Computed values

one-shot HSE06 on r²SCAN+rVV10 orbitals and geometries gives an unsupported (100) thin film of β-phase (C2/m) Ga2O3 with a thickness of 6 cation layers (2×1 slab with H2O adsorbed on both sides, 1 per 35 Å² on each, indexed to a 12.2 × 3.0 × 5.8 Å cell) (remark: not checked against measurements) an energy relative to the bulk β (C2/m) phase and free H2O at 0 K of 58.1 meV per cation.